Computed values

Formula & Symmetry & Theory & Result \\
\hline
CsNaS (cesium sodium sulfide) & Pnma, no. 62 & HSE06 & calculated min. direct gap 3.56 eV; crystallographic density D_x 3.49 g/cm^3 \\
BaCdTe₂ (barium cadmium telluride) & I4/mcm, no. 140 & HSE06 & calculated min. direct gap 1.96 eV \\
CuFeO(PO4) & C2/c & r2SCAN+rVV10 & calculated band gap E_g 1.2 eV \\
Cu₂B₂S₃ & R3̄c, no. 167 & PBE & formation energy from the elements 0.0 eV atom⁻¹ \\